{"formula": "indium impurity at the CSL Σ5 (310)[001] symmetric tilt boundary in fcc copper", "case": "areal solute density 1/0.81 nm⁻²", "xc": "r²SCAN", "remark": "only its sign was checked against measurements", "change in ideal work of separation per segregant atom, Rice-Wang thermodynamic model, segregant remaining at its as-fractured site (negative if embrittling) [eV]": -0.14, "areal change in separation energy caused by the solute, with no solute rearrangement to other sites on the fracture surface [J/m2]": -0.03}